With HSE06 on r²SCAN+rVV10 geometries, we obtain for an unsupported 8-cation-layer (101) slab cleaved from ferroelectric o-ZrO2 (Pca21) (polar c axis, 1 O replaced by N on the positive surface and 1 by F on the negative surface per 37 Å² cell) (remark: not checked against measurements; the k-mesh can miss a band edge) an E_vac − E_CBM(bulk) at the positive polar face of 1.71 eV and an electron affinity from the bulk CBM at the negative polar surface of 2.61 eV.

Calculations on a free-standing (100) slab of tetragonal (P42/nmc) HfO2 with 7 cation layers (indices based on a 3.6 × 3.6 × 5.2 Å unit cell, bare surfaces) with r²SCAN+rVV10 (remark: not checked against measurements; the k-mesh can miss a band edge) yield an E_vac − E_CBM(bulk) averaged over both faces of 1.01 eV.

Calculations on an unsupported 8-cation-layer (101) slab cleaved from ferroelectric o-Hf0.5Zr0.5O2 (Pca21) (polar axis c, Hf and Zr in alternate planes, in-plane lattice relaxed, with areas as cut, with 1 × (OH⁻ added on the positive face and H⁺ added on the negative face) per 37 Å² cell) with r²SCAN+rVV10 (remark: not checked against measurements; sensitive to the arrangement of H; the k-mesh can miss a band edge) yield an E_vac − E_CBM(bulk) at the positive polar face of 1.71 eV and an electron affinity from the bulk CBM at the negative polar surface of 1.76 eV.

Calculations on the 4-cation-layer rutile (P42/mnm) TiO2(110) slab in vacuum (2×1 cell of area 38 Å², 2 O added to each side in a peroxo configuration) with one-shot HSE06 on r²SCAN+rVV10 orbitals and geometries (remark: not checked against measurements; one-shot gaps come out too wide in this compound; the k-mesh can miss a band edge) yield an E_vac − E_CBM averaged over both faces of 4.57 eV and a calculated bandgap energy (counting any surface states) of 4.2 eV.